At the r2SCAN meta-GGA level, palladium aluminum germanide (Pd4AlGe) (Pmc21) shows a density of states at the Fermi level of 0.22 per eV per atom.